Calculated properties

In/Ta co-substituted anatase TiO₂ with 1 In and 1 Ta on the Ti sublattice per 16 f.u., stress-free, lowest-energy arrangement identified by r2SCAN+rVV10 (remark: this method missed its lab check; the rutile cell can't hold a distortion that may lower it; these methods wrongly put other TiO2 phases below rutile) -> energy relative to the rutile phase 19.7 meV per formula unit
16-formula-unit anatase TiO₂ cell containing 1 In_Ti and 1 F_O, stress-free, lowest-energy arrangement identified by DFT (PBEsol) (remark: the same calculation in r2SCAN+rVV10 missed its lab check; these methods wrongly put other TiO2 phases below rutile) -> energy relative to the rutile phase -39.1 meV per formula unit